Simulation summary

With r2SCAN+rVV10, we obtain for Cu adatom at a close-packed Pt(100) step (remark: the program warned about an electronic state) a shortest distance to an Pt atom at the bottom of the step of 2.50 Å, a Bader charge at the foot of the step of 0.39 e and a Hirshfeld local magnetic moment magnitude at the bottom of the step of 0.00 μ_B.